clean Mo(110) surface, surface Mo atom (bonded to H and 10 Mo; level with the adsorbate-free surface's top heavy atom; one of 2 alike) beside reacted AlH3(NMe3) (split into C3H11AlN (on Mo) and H (on Mo)), surface coverage 0.89 nm⁻² by r2SCAN+rVV10 (remark: other products may be lower) → bond distance R(Mo–H) 2.04 Å, smallest bond length d(Mo–Mo) 2.68 Å, longest Mo–Mo bond length 3.15 Å